Relaxed structures from a DFT study of an In dangling bond (backed by two As and one O) near the interface of Al2O3 on In-terminated InAs(001)

They can include metastable forms and reference structures, such as a clean host or a free molecule. Learned potentials proposed many of the starting structures, and made any amorphous part.

A reaction's end (Al62As40H2In48O104), relaxed in r2SCAN:
256
Lattice="12.2171 0 0 0 12.2171 0 -0.1269 -0.2775 28.9809" pbc="T T T"
In 3.367 5.499 0.04
O 10.377 10.33 0.186
In 2.764 0.073 0.37
In 6.141 2.843 0.468
In 6.443 8.884 0.508
In 9.212 12.167 0.568
In 12.012 9.003 0.759
As 1.49 4.268 1.464
As 4.55 7.426 1.587
As 10.422 7.203 1.761
As 4.434 1.432 1.873
As 10.858 1.448 1.899
As 1.546 10.562 1.899
As 7.561 10.709 1.992
As 7.297 4.177 2.376
In 0.013 5.963 3.143
In 2.948 3.046 3.342
In 3.115 8.966 3.284
In 9.21 8.993 3.266
H 6.517 3.325 3.386
In 9.339 2.941 3.475
In 5.951 6.158 3.454
In 0.067 12.085 3.475
In 6.003 12.166 3.472
As 1.535 7.44 4.785
As 7.678 1.397 4.93
As 1.54 1.462 4.942
As 4.471 4.519 4.939
As 10.817 4.519 4.917
As 7.608 7.603 4.894
As 4.536 10.52 4.906
As 10.664 10.532 4.88
In -0.009 8.968 6.345
In 6.077 2.947 6.39
In 9.125 5.992 6.352
In 9.115 12.015 6.45
In 3.022 12.073 6.423
In 12.186 2.915 6.485
In 2.955 5.995 6.49
In 6.085 9.048 6.472
As 4.562 1.388 7.928
As 7.601 4.479 7.91
As 10.647 7.482 7.918
As 1.471 10.536 7.9
As 10.614 1.384 7.952
As 1.454 4.448 8.021
As 4.556 7.502 7.972
As 7.58 10.558 8.028
In 3.043 9.078 9.446
In 12.146 12.051 9.433
In 3.006 2.885 9.468
In 9.079 2.931 9.462
In 6.069 5.946 9.5
In 12.084 5.934 9.52
In 9.115 8.977 9.48
In 6.049 12.115 9.538
As 1.503 7.492 10.874
As 1.431 1.371 10.978
As 7.555 1.47 11.049
As 4.54 4.371 11.001
As 7.593 7.463 11.035
As 10.635 10.538 10.966
As 10.567 4.391 11.088
As 4.485 10.612 11.053
In 2.956 5.933 12.409
In 0.043 9.028 12.398
In 6.017 8.999 12.508
In 9.099 12.085 12.462
In 2.93 -0.067 12.592
In 12.104 2.809 12.573
In 9.094 5.973 12.645
In 5.992 2.904 12.671
As 4.372 7.494 13.925
As 10.833 7.497 13.913
As 7.489 10.652 13.935
As 1.451 4.403 13.99
As 1.355 10.614 14.045
As 10.625 1.231 14.168
As 4.422 1.384 14.243
As 7.426 4.537 14.216
In 9.202 9.146 15.161
In 8.732 2.577 15.347
In 0 5.92 15.528
In 2.904 9.127 15.521
In 3.143 3.251 15.612
H 8.203 7.709 15.648
In 5.671 5.978 15.678
In 5.854 11.853 15.701
In 11.929 11.764 15.826
O 7.165 1.311 16.003
O 4.718 10.06 16.133
O 10.977 9.922 16.274
O 3.966 4.986 16.566
O 10.848 5.083 16.714
O 1.349 6.669 17.022
O 6.362 7.503 16.972
O 3.755 7.666 17.135
O 1.239 0.055 17.23
Al 5.139 8.732 17.224
O 8.273 9.783 17.26
O 2.302 2.605 17.416
O 8.934 2.666 17.39
O 1.723 9.584 17.465
Al 2.996 6.08 17.648
O 9.738 7.706 17.576
Al 7.943 8.043 17.575
O 11.406 1.555 17.685
Al 9.766 5.92 17.711
Al 7.193 1.323 17.766
O 8.111 5.316 17.795
Al 10.727 9.177 17.848
O 5.96 0.045 17.936
Al 0.876 1.625 17.995
Al 1.299 8.044 18.14
O 8.608 0.437 18.416
Al 1.856 11.094 18.369
Al 8.168 3.751 18.536
Al 8.643 10.931 18.516
Al 9.943 1.71 18.639
O 5.706 9.586 18.615
O 6.666 2.775 18.698
O 10.4 10.645 18.795
O 11.982 8.468 18.937
O 2.551 4.849 19.022
Al 5.089 11.193 19.004
O 3.409 11.391 18.961
Al 2.802 3.102 19.063
O 2.421 7.331 19.296
O 7.593 7.671 19.335
O 5.47 5.114 19.419
O 9.968 5.883 19.455
O 1.462 2.089 19.677
O 9.109 2.958 19.828
Al 6.352 6.481 19.873
O 8.026 10.203 19.95
O 0.777 11.478 19.85
Al 5.738 3.52 20.026
O 4.173 2.614 20.098
Al 11.195 11.487 20.125
O 10.608 0.913 20.245
O 11.501 3.454 20.186
Al 6.566 9.142 20.21
O 0.195 6.228 20.366
O 5.263 7.8 20.364
Al 11.099 5.069 20.5
Al 1.874 5.657 20.483
Al 3.547 7.874 20.532
Al 11.627 7.859 20.606
Al 9.004 6.667 20.757
O 5.559 10.748 20.773
O 9.879 8.184 20.953
Al 10.056 2.35 21.25
Al 0.564 2.764 21.17
O 7.433 6.066 21.227
O 2.984 9.372 21.256
Al 1.594 -0.112 21.356
Al 8.929 9.752 21.425
O 3.06 6.498 21.519
O 10.618 10.539 21.518
O 3.345 0.015 21.605
O 5.911 1.071 21.631
Al 4.191 1.615 21.642
O 6.653 3.583 21.559
O 1.546 4.228 21.628
O 10.096 5.588 21.858
Al 4.109 10.597 21.93
O 0.282 8.298 22.021
O 7.356 8.824 21.952
O 1.019 1.318 22.139
Al 6.592 11.728 22.237
O 8.294 11.209 22.309
O 8.795 1.755 22.392
O 0.872 10.909 22.435
O 11.302 2.753 22.515
Al 7.042 2.169 22.579
Al 1.687 9.322 22.55
Al 7.035 5.155 22.688
O 3.787 2.683 22.923
O 5.234 5.178 23.001
Al 3.993 6.43 22.992
Al 11.455 10.765 23.079
O 4.822 7.934 23.211
O 5.379 10.898 23.183
Al 8.99 0.231 23.421
Al 1.374 4.607 23.391
Al 6.541 8.199 23.414
O 10.883 0.206 23.513
O 8.447 4.426 23.508
O 0.022 5.685 23.51
Al -0.025 1.58 23.597
Al 10.332 5.268 23.62
O 3.019 10.36 23.61
O 7.149 0.583 23.75
Al -0.02 7.534 23.846
Al 4.743 3.723 23.888
O 7.209 6.64 23.946
O 1.778 8.218 23.902
O 2.765 5.582 24.045
O 6.282 2.828 24.137
O 11.52 9.421 24.211
O 0.984 3.147 24.312
O 10.383 6.933 24.34
Al 4.262 11.298 24.438
O 8.959 11.407 24.936
O 4.445 0.682 25.043
O 6.683 9.101 25.03
Al 8.4 3.64 25.081
Al 2.695 9.16 25.11
O 0.727 0.838 25.225
O 10.179 4.126 25.154
Al 6.475 1.293 25.289
O 4.445 4.511 25.534
Al 7.565 10.517 25.621
Al 3.341 5.934 25.721
Al 7.316 6.304 25.699
O 8.178 2.011 25.814
O 0.283 7.568 25.754
O 3.609 7.724 25.805
O 4.24 10.136 25.774
Al 1.266 2.434 25.886
Al 11.951 9.314 25.957
O 7.18 4.532 26.059
Al 10.438 6.936 26.103
O 1.461 10.124 26.056
Al 5.262 8.422 26.202
O 6.447 11.768 26.189
O 11.426 10.972 26.451
Al 9.796 11.473 26.496
Al 0.763 11.764 26.453
Al 4.052 1.389 26.614
O 8.815 6.496 26.552
O 5.929 6.863 26.567
O 5.624 2.216 26.714
O 2.729 2.413 26.746
Al 5.621 4.014 26.734
Al 10.882 4.073 26.774
O 10.57 8.514 26.924
O 0.022 2.977 27.018
O 2.265 5.668 27.091
O 11.429 5.714 27.08
O 8.547 10.303 27.087
Al 5.126 10.994 27.089
Al 0.75 6.643 27.218
Al 8.742 1.969 27.535
O 9.789 0.551 27.634
O 4.048 -0.03 27.73
O 5.554 9.433 27.716
O 9.671 3.406 27.81
O 1.074 0.345 28.028
Al 9.316 9.051 28.057
O 5.021 4.214 28.38
O 0.943 7.704 28.529
In 8.301 5.745 28.702
O 7.619 1.459 28.774
O 8.131 8.004 28.758
In 0.015 2.074 28.91

A reaction's end (Al62As40H2In48O104), relaxed in r2SCAN:
256
Lattice="12.2171 0 0 0 12.2171 0 -0.1269 -0.2775 28.9809" pbc="T T T"
In 3.287 5.437 0.018
O 10.133 10.028 0
In 2.691 0.172 0.327
In 8.947 6.13 0.548
In 6.305 8.738 0.499
In 11.937 9.03 0.474
In 6.164 2.972 0.597
In 9.214 11.845 0.626
As 1.384 4.18 1.437
As 4.442 7.31 1.636
As 1.454 10.566 1.771
As 10.734 1.326 1.903
As 4.408 1.48 1.861
As 7.402 10.592 1.988
As 7.553 4.561 2.108
As 10.64 7.405 2.061
In 0.076 5.79 3.23
In 2.999 8.952 3.198
In 2.858 3.002 3.326
In 9.16 2.92 3.366
In 9.055 9.029 3.392
In 0.022 12.045 3.442
In 5.896 12.141 3.437
In 5.907 6.027 3.473
As 1.502 7.426 4.79
As 1.485 1.409 4.933
As 7.562 1.4 4.867
As 4.408 4.439 4.932
As 10.713 4.411 4.88
As 7.517 7.53 4.928
As 4.442 10.478 4.861
As 10.622 10.536 4.904
In 9.102 5.951 6.34
In 12.156 8.937 6.347
In 6.019 2.916 6.395
In 6.023 9.052 6.447
In 2.984 12.046 6.41
In 9.071 12.068 6.408
In 12.142 2.882 6.459
In 2.955 5.996 6.473
As 4.521 1.356 7.932
As 7.566 4.449 7.898
As 10.61 7.448 7.915
As 1.432 10.512 7.89
As 10.58 1.377 7.954
As 1.433 4.428 7.975
As 4.538 7.495 7.973
As 7.548 10.571 7.976
In 9.081 8.985 9.442
In 3.021 9.074 9.432
In 12.12 12.035 9.421
In 2.981 2.883 9.45
In 9.056 2.927 9.459
In 6.058 5.936 9.489
In 12.076 5.903 9.493
In 6.041 12.105 9.526
As 1.496 7.465 10.842
As 1.413 1.363 10.963
As 7.556 1.45 11.044
As 4.532 4.359 10.989
As 7.583 7.464 11.016
As 10.611 10.525 10.953
As 4.483 10.599 11.034
As 10.562 4.376 11.079
In 2.961 5.938 12.392
In 0.029 8.995 12.351
In 6.02 9.004 12.501
In 9.107 12.085 12.474
In 2.96 -0.047 12.558
In 12.101 2.799 12.571
In 9.102 5.979 12.619
In 6.013 2.905 12.653
As 4.383 7.493 13.913
As 10.833 7.499 13.901
As 7.492 10.653 13.939
As 1.441 4.421 13.969
As 1.41 10.564 13.971
As 10.652 1.216 14.189
As 4.455 1.384 14.222
As 7.463 4.529 14.203
In 9.21 9.149 15.161
In 8.777 2.588 15.377
In 3.185 3.287 15.532
In 0.009 5.941 15.526
In 2.931 9.132 15.523
In 5.73 6.002 15.644
H 8.24 7.706 15.649
In 12.009 11.665 15.724
In 5.888 11.876 15.721
O 7.2 1.327 16.009
O 4.733 10.086 16.122
O 10.999 9.898 16.266
O 4.007 5.011 16.517
O 10.888 5.116 16.751
O 6.383 7.547 16.93
O 1.387 6.711 16.99
O 3.772 7.703 17.142
O 1.178 0.071 17.226
Al 5.162 8.765 17.221
O 2.383 2.612 17.343
O 8.3 9.808 17.267
O 8.927 2.668 17.426
O 1.741 9.628 17.479
Al 3.03 6.102 17.589
O 9.743 7.726 17.6
Al 7.952 8.066 17.587
Al 9.794 5.948 17.741
Al 7.255 1.36 17.778
O 11.454 1.787 17.796
O 8.145 5.339 17.809
O 6.005 0.08 17.944
Al 0.923 1.682 17.932
Al 10.735 9.195 17.856
Al 1.327 8.073 18.131
Al 1.849 11.144 18.389
O 8.655 0.463 18.45
Al 8.664 10.955 18.531
Al 8.205 3.785 18.572
O 5.702 9.631 18.611
Al 9.977 1.757 18.714
O 6.714 2.794 18.737
O 10.426 10.667 18.803
O 11.996 8.461 18.917
O 3.418 11.481 18.925
Al 2.931 3.136 18.965
O 2.606 4.875 18.957
Al 5.095 11.242 19
O 2.422 7.357 19.311
O 7.564 7.711 19.318
O 5.512 5.134 19.437
O 10.013 5.886 19.485
O 1.589 2.127 19.597
O 9.197 3.049 19.864
Al 6.372 6.513 19.903
O 0.777 11.532 19.881
O 8.034 10.227 19.96
O 4.224 2.645 20.092
Al 5.79 3.547 20.055
Al 6.566 9.168 20.201
Al 11.184 11.519 20.156
O 10.607 0.945 20.311
O 0.228 6.188 20.34
Al 1.94 5.704 20.425
O 5.264 7.832 20.356
O 11.543 3.4 20.481
Al 11.128 5.047 20.538
Al 3.555 7.921 20.546
Al 11.638 7.832 20.571
Al 9.065 6.623 20.841
O 5.542 10.795 20.771
Al 0.83 2.803 21.038
O 9.894 8.169 20.96
O 2.975 9.43 21.236
O 7.461 6.084 21.252
Al 1.533 -0.051 21.414
Al 10.089 2.406 21.367
Al 8.926 9.744 21.436
O 3.093 6.519 21.504
O 10.606 10.544 21.529
O 3.289 0.095 21.623
Al 4.221 1.654 21.647
O 6.691 3.594 21.581
O 1.716 4.235 21.573
O 5.92 1.096 21.663
O 10.115 5.534 21.878
O 7.353 8.817 21.939
Al 4.084 10.662 21.933
O 0.304 8.29 21.967
O 0.828 1.41 22.107
Al 6.595 11.749 22.247
O 8.275 11.179 22.35
O 8.766 1.688 22.35
Al 1.662 9.347 22.514
O 0.845 10.945 22.468
Al 7.07 2.187 22.611
Al 7.085 5.157 22.723
O 3.823 2.715 22.939
O 10.983 2.988 22.932
O 5.279 5.18 23
Al 4.033 6.423 22.967
Al 11.422 10.777 23.102
O 4.826 7.935 23.163
O 5.362 10.945 23.179
Al 8.98 0.214 23.45
Al 1.507 4.588 23.355
O 0.136 5.624 23.409
Al 6.539 8.168 23.39
O 10.853 0.23 23.507
O 8.463 4.348 23.52
Al 10.447 4.97 23.589
O 3.017 10.406 23.601
Al 12.072 1.711 23.652
O 7.156 0.591 23.793
Al 0.023 7.44 23.797
O 1.797 8.235 23.842
Al 4.788 3.744 23.92
O 2.847 5.581 24.044
O 7.233 6.631 23.974
O 6.339 2.862 24.187
O 11.499 9.381 24.177
O 1.076 3.15 24.275
O 10.476 6.742 24.295
Al 4.263 11.327 24.454
O 6.58 9.093 24.971
O 8.943 11.352 24.951
O 4.489 0.704 25.061
Al 8.347 3.637 25.126
Al 2.683 9.181 25.068
O 0.643 0.907 25.235
Al 6.492 1.295 25.336
O 10.08 4.151 25.337
Al 7.498 10.482 25.536
O 4.508 4.526 25.554
Al 3.414 5.957 25.726
O 0.378 7.528 25.688
Al 7.331 6.413 25.767
O 3.577 7.758 25.779
O 4.221 10.165 25.786
O 8.182 2.018 25.899
Al 1.32 2.47 25.879
Al 11.999 9.279 25.9
Al 10.462 6.911 26.026
O 1.45 10.155 26.007
O 7.267 4.635 26.161
Al 5.214 8.445 26.176
O 6.456 11.748 26.224
O 11.4 10.926 26.415
Al 0.696 11.786 26.411
O 5.85 6.871 26.545
O 8.758 7.122 26.489
Al 9.719 11.185 26.548
Al 4.106 1.403 26.64
O 5.653 2.254 26.722
O 2.771 2.399 26.749
Al 5.676 4.053 26.776
Al 10.907 4.042 26.871
O 10.746 8.447 26.947
O 8.44 9.976 26.929
O 0.182 3.13 27.021
O 2.299 5.648 27.059
O 11.41 5.723 27.067
Al 5.122 10.987 27.121
Al 0.768 6.603 27.166
Al 8.734 1.794 27.605
O 4.053 -0.02 27.749
O 9.534 0.228 27.702
O 5.521 9.405 27.725
Al 9.106 8.579 27.762
O 10.06 2.911 27.942
O 0.969 0.359 27.994
H 9.113 5.045 28.06
O 5.03 4.264 28.406
O 0.975 7.586 28.543
O 7.558 1.567 28.846
In 11.942 2.04 28.809
O 8.022 7.737 28.932

A reaction's end (Al62As40H2In48O104), relaxed in r2SCAN:
256
Lattice="12.2171 0 0 0 12.2171 0 -0.1269 -0.2775 28.9809" pbc="T T T"
In 5.751 2.185 0.002
In 3.444 5.517 0.062
O 10.426 10.316 0.142
In 2.527 0.363 0.239
In 0.629 2.436 0.179
In 6.514 8.8 0.464
In 9.324 12.186 0.598
In 12.108 9.117 0.751
H 6.79 3.822 1.307
As 1.565 4.506 1.612
As 4.595 7.443 1.596
As 7.826 4.787 1.835
As 10.563 7.276 1.787
As 10.885 1.608 1.858
As 1.608 10.687 1.852
As 7.6 10.703 1.917
As 4.375 1.363 2.005
In 3.143 9.05 3.226
In 9.262 3.057 3.312
In 0.065 6.007 3.272
In 9.186 9.036 3.264
In 0.059 -0.027 3.402
In 3.024 3.13 3.36
In 6.095 6.13 3.357
In 6.065 12.168 3.444
As 7.673 1.521 4.83
As 1.586 7.552 4.796
As 10.709 10.579 4.822
As 1.57 1.516 4.908
As 10.772 4.523 4.889
As 4.613 4.56 4.891
As 7.643 7.612 4.886
As 4.579 10.548 4.889
In 9.159 12.123 6.34
In -0.006 2.954 6.441
In 6.118 2.979 6.399
In 9.171 6.033 6.361
In 3.057 6.057 6.421
In 0.016 9.049 6.351
In 6.122 9.083 6.449
In 3.057 12.129 6.378
As 4.59 1.425 7.917
As 10.648 1.425 7.92
As 1.517 4.5 7.939
As 7.64 4.516 7.912
As 10.687 7.536 7.913
As 1.513 10.602 7.887
As 7.634 10.64 7.947
As 4.609 7.544 7.965
In 3.026 2.932 9.436
In 9.117 2.958 9.445
In 9.134 9.044 9.443
In 3.077 9.121 9.417
In 12.17 12.093 9.416
In 6.094 -0.073 9.504
In 6.103 5.976 9.499
In 12.145 5.96 9.471
As 1.551 7.515 10.839
As 1.453 1.414 10.961
As 7.602 1.486 11.03
As 4.566 4.399 10.99
As 7.624 7.514 11.015
As 4.53 10.64 11.026
As 10.663 10.575 10.954
As 10.62 4.417 11.053
In 2.99 5.97 12.4
In 0.06 9.021 12.354
In 9.134 -0.106 12.473
In 2.977 -0.027 12.549
In 6.04 9.028 12.51
In 12.121 2.828 12.571
In 6.033 2.918 12.64
In 9.133 5.997 12.603
As 4.408 7.512 13.937
As 10.852 7.52 13.893
As 7.507 10.683 13.939
As 1.458 4.448 13.968
As 1.424 10.588 13.985
As 10.664 1.237 14.196
As 4.465 1.399 14.214
As 7.484 4.535 14.188
In 9.171 9.119 15.158
In 8.75 2.568 15.374
In 3.182 3.287 15.534
In -0.008 5.941 15.522
In 2.915 9.128 15.545
H 8.189 7.677 15.568
In 5.75 5.985 15.656
In 11.983 11.651 15.734
In 5.864 11.862 15.716
O 7.162 1.319 16.016
O 4.721 10.077 16.148
O 10.961 9.884 16.265
O 4.006 5.008 16.525
O 10.876 5.112 16.751
O 6.374 7.535 16.949
O 1.368 6.701 16.993
O 1.152 0.051 17.244
O 3.752 7.693 17.174
Al 5.146 8.747 17.237
O 2.353 2.608 17.335
O 8.264 9.771 17.293
O 8.886 2.653 17.422
O 1.703 9.61 17.496
Al 3.009 6.087 17.59
O 9.691 7.7 17.594
Al 9.754 5.92 17.731
Al 7.913 8.042 17.657
Al 7.205 1.338 17.785
O 11.413 1.751 17.779
O 8.103 5.314 17.767
Al 0.886 1.673 17.917
Al 10.681 9.179 17.851
O 5.965 0.05 17.951
Al 1.279 8.055 18.14
O 8.607 0.441 18.449
Al 1.81 11.124 18.413
Al 8.614 10.933 18.548
Al 8.144 3.771 18.556
O 5.679 9.596 18.641
Al 9.932 1.741 18.698
O 6.659 2.772 18.741
O 10.379 10.65 18.801
O 11.94 8.44 18.917
Al 2.893 3.123 18.968
O 2.575 4.867 18.965
Al 5.06 11.211 19.014
O 3.382 11.441 18.957
O 2.359 7.343 19.336
O 7.527 7.652 19.381
O 5.486 5.102 19.472
O 9.938 5.86 19.482
O 1.544 2.114 19.577
O 9.124 3.027 19.85
O 0.731 11.498 19.91
Al 6.307 6.485 19.984
O 7.994 10.187 19.977
O 4.171 2.619 20.111
Al 5.746 3.508 20.085
Al 6.517 9.148 20.249
Al 11.134 11.503 20.15
O 10.545 0.925 20.299
O 0.162 6.172 20.35
O 11.482 3.38 20.415
Al 1.883 5.689 20.435
O 5.21 7.817 20.402
Al 11.061 5.023 20.532
Al 11.583 7.817 20.576
Al 3.497 7.898 20.561
Al 8.988 6.594 20.846
O 5.5 10.768 20.791
Al 0.755 2.779 21.003
O 9.842 8.13 20.983
Al 9.998 2.383 21.338
O 7.394 6.064 21.33
O 2.92 9.396 21.267
Al 1.476 -0.096 21.451
O 3.048 6.495 21.527
Al 8.882 9.712 21.456
O 10.564 10.509 21.513
O 6.625 3.565 21.625
O 1.631 4.212 21.562
O 3.229 0.049 21.668
O 5.83 1.067 21.709
Al 4.134 1.631 21.68
O 10.022 5.468 21.873
Al 4.042 10.626 21.948
O 0.236 8.271 21.986
O 7.317 8.786 21.984
O 0.768 1.39 22.08
O 8.678 1.672 22.337
Al 6.543 11.729 22.289
O 8.228 11.152 22.365
O 0.813 10.902 22.53
Al 1.618 9.285 22.562
Al 6.979 2.16 22.668
Al 7.01 5.114 22.784
O 3.668 2.709 22.941
O 10.905 2.969 22.859
O 5.204 5.153 23.036
Al 3.974 6.414 23.009
Al 11.358 10.739 23.09
O 4.814 7.908 23.244
O 5.324 10.877 23.198
Al 1.413 4.548 23.343
Al 8.927 0.211 23.429
O 10.79 0.209 23.44
O 0.046 5.598 23.375
Al 6.535 8.158 23.47
Al 11.984 1.698 23.6
O 8.364 4.288 23.607
Al 10.399 4.902 23.573
O 3 10.282 23.64
O 7.104 0.567 23.812
Al -0.081 7.391 23.779
O 1.757 8.088 23.84
Al 4.646 3.72 23.939
O 2.762 5.515 24.05
O 7.178 6.594 24.071
O 6.131 2.765 24.206
O 11.397 9.341 24.173
O 0.895 3.166 24.301
O 10.359 6.668 24.306
Al 4.246 11.197 24.502
Al 2.7 9.017 25.042
O 8.983 11.412 24.968
O 4.382 0.579 25.101
O 0.554 0.868 25.096
O 6.683 9.109 25.052
Al 8.372 3.62 25.225
O 10.157 4.016 25.291
Al 6.351 1.248 25.354
O 4.457 4.566 25.573
Al 7.589 10.518 25.648
Al 3.287 5.889 25.737
O 0.179 7.415 25.693
Al 7.291 6.25 25.832
O 3.653 7.654 25.787
O 1.376 9.906 25.829
O 8.078 2.006 25.928
Al 1.177 2.408 25.869
Al 11.891 9.217 25.905
O 4.218 10.096 25.877
Al 10.462 6.81 26.044
Al 0.897 11.619 26.066
O 7.113 4.491 26.188
O 6.455 11.743 26.209
Al 5.274 8.439 26.257
O 11.505 10.951 26.452
Al 9.857 11.483 26.516
Al 3.669 1.155 26.623
O 2.731 2.584 26.555
O 8.864 6.31 26.654
O 6.014 6.949 26.745
O 5.472 2.137 26.771
Al 5.53 3.925 26.781
O 10.496 8.432 26.834
Al 10.887 3.98 26.888
O 2.191 0.031 27.018
O -0.002 2.868 27.136
O 2.24 5.68 27.136
O 8.583 10.296 27.109
O 11.402 5.649 27.205
Al 0.717 6.622 27.225
Al 5.156 11.017 27.173
O 9.776 0.581 27.635
Al 8.703 1.985 27.619
O 5.617 9.45 27.758
O 9.51 3.561 27.909
O 4.433 0.134 28.021
Al 9.349 9.024 28.04
O 4.979 4.102 28.443
O 0.883 7.853 28.374
In 8.915 5.769 28.74
O 8.243 7.869 28.77
O 7.615 1.457 28.874
